{"formula": "HfFe2Pd9", "sg": "P4/mmm", "xc": "AM05", "remark": "doubtful: it includes the strain energy of another functional's geometry", "energy of formation [eV/atom]": -0.34}
{"formula": "Ga4P3F3", "sg": "Cm", "xc": "DFT (PBEsol)", "energy of formation [eV/atom]": -1.20}
{"formula": "MnAsSiO", "sg": "Pmma", "xc": "HSE06 hybrid DFT", "remark": "not the ground state; doubtful: it includes the strain energy of another functional's geometry", "energy of formation [eV/atom]": -0.50}
{"formula": "PdSnS", "sg": "Pca2_1", "xc": "BEEF-vdW", "energy of formation [eV/atom]": -0.47}
{"formula": "HfGe2Si3N8", "sg": "Cc", "xc": "PET-MAD-S 1.6 (machine-learned potential)", "energy of formation [eV/atom]": -0.96}
{"formula": "In3GaN2As2", "sg": "Cm", "xc": "vdW-DF-cx", "remark": "doubtful: it includes the strain energy of another functional's geometry", "energy of formation [eV/atom]": -0.11}
{"formula": "Ta11W", "sg": "Cmmm", "xc": "PET-OMAD-S (machine-learned potential)", "energy of formation [eV/atom]": -0.01}
{"formula": "Si6H22N2O6P2", "sg": "P21/c", "xc": "optB86b-vdW", "remark": "doubtful: it includes the strain energy of another functional's geometry", "energy of formation [eV/atom]": -0.55}
{"formula": "Sr4CaZn", "sg": "P4/mmm", "xc": "r2SCAN meta-GGA", "energy of formation [eV/atom]": -0.05}
{"formula": "SrLaCu2Sn12", "sg": "I4/mmm", "xc": "PET-OMAD-S (machine-learned potential)", "energy of formation [eV/atom]": -0.15}
{"formula": "InBiSb2S3Te3", "sg": "Cm", "case": "Cm site ordering, fraction of unlike pairs = 100%", "xc": "DFT-LDA", "remark": "doubtful: it includes the strain energy of another functional's geometry", "energy of formation [eV/atom]": -0.26}
{"formula": "Re2Sn3Te10", "sg": "P-3m1", "xc": "rev-vdW-DF2", "energy of formation [eV/atom]": 0.11}
{"formula": "Os3Al", "sg": "Fm-3m", "xc": "PET-OMat-S (machine-learned potential)", "energy of formation [eV/atom]": 0.22}
{"formula": "barium titanium selenide (BaTiSe3)", "sg": "P6_3/mmc", "xc": "optPBE-vdW", "energy of formation [eV/atom]": -1.58}
{"formula": "TaPt3", "sg": "I4/mmm", "xc": "RPA@r2SCAN", "remark": "doubtful: it includes the strain energy of another functional's geometry", "energy of formation [eV/atom]": -0.72}
{"formula": "Ba3MgRh2O8", "sg": "P-3m1", "xc": "MACE-MPA-0 (machine-learned potential)", "energy of formation [eV/atom]": -1.82}